Calculated properties

rhombohedral La2ScAlO6 (R-3)
functional: PW91
remark: doubtful: it includes the strain energy of another functional's geometry
ΔE_mix vs. R-3c LaAlO3 and R-3c LaScO3: 6.492 meV atom⁻¹